Computed values

Hf2TiO6 [P21/c] by HSE06 → net spin moment 0.00 μB/atom
Li2PdPb [F-43m] by PBE → net spin moment 0.00 μB/atom
Zr5N4Se4 [P2/m] by r²SCAN → net spin moment 0.00 μB/atom
LuAgOSe [R-3m] by r2SCAN+rVV10 → net spin moment 0.00 μB/atom
IrAsTe [P213] by r2SCAN+rVV10 → net spin moment 0.00 μB/atom
LiYS2 [Pmmn] by r2SCANh → net spin moment 0.00 μB/atom
BiThTe2 [C2/m] by r2SCAN+rVV10 → net spin moment 0.00 μB/atom
B2 NiGa [Pm-3m] by r2SCAN+rVV10 → net spin moment 0.00 μB/atom
HgPdO2 [C2/m] by r²SCAN → net spin moment 0.00 μB/atom
HgAu2Se2 [P41212] by r2SCAN+rVV10 → net spin moment 0.00 μB/atom
Sr2ZnUO6 [P21/c] by r²SCAN → net spin moment 0.00 μB/atom
Li3ScBi2 [I-42d] by r2SCAN+rVV10 → net spin moment 0.00 μB/atom
KAgCl2 (potassium dichloroargentate) [I41/amd] by r2SCAN+rVV10 → net spin moment 0.00 μB/atom
Cs2CrO3 [Cmcm] by r2SCAN+U → net spin moment 0.00 μB/atom
LiCd2InS4 [Cm] by HSE06 → net spin moment 0.00 μB/atom
Li2Mn3O6 [C2/m] by r²SCAN → net spin moment 0.00 μB/atom
CdAs2O6 [P-31m] by r2SCANh → net spin moment 0.00 μB/atom
BaRh6Bi4 [P-6m2] by r²SCAN → net spin moment 0.00 μB/atom
Ba2B6O11 [Fdd2] by r²SCAN → net spin moment 0.00 μB/atom
Th(CO3)2 [P42/nmc] by r2SCAN+rVV10 → net spin moment 0.00 μB/atom
LiTa2S4 [P-3m1] by r²SCAN → net spin moment 0.00 μB/atom
FeB4 [Pnnm] by r²SCAN → net spin moment 0.04 μB/atom
DyPtSi [Pnma] by r²SCAN (remark: 4f moments left out) → net spin moment 0.00 μB/atom
RbAu3S2 [P-3m1] by r²SCAN → net spin moment 0.00 μB/atom
GdB9 [Pm-3m] by r²SCAN → net spin moment 0.00 μB/atom
Li2Ca [P6/mmm] by r²SCAN → net spin moment 0.00 μB/atom
PbBrF (lead fluorobromide) [Pnma] by r²SCAN → net spin moment 0.00 μB/atom
AgRhP2Se6 [P-31c] by r2SCAN+rVV10 → net spin moment 0.00 μB/atom
LaFe2Ge2 [I4/mmm] by r²SCAN → net spin moment 1.09 μB/atom
NaCaSiO3(OH) [P21] by r²SCAN → net spin moment 0.00 μB/atom
MgNiBr6 [Pnn2] by r2SCAN+rVV10 → net spin moment 0.00 μB/atom
Fe3Cr3O8 [P-42m] by r2SCAN+U (remark: the magnetic order is undecided) → net spin moment 0.43 μB/atom